Computed values

At the r2SCAN+rVV10 level, a free-standing (011) slab of polar orthorhombic (Pca21) ZrO₂ with 6 cation layers (polar axis ∥ c, H₂O adsorbed on both sides (3 per side per 38 Å² cell), the positive side losing 1 H⁺ per cell to the negative side) (remark: not checked against measurements) shows a mean Bader charge of H2O bound to no cations (at the polarization's negative face) of 0.00 e.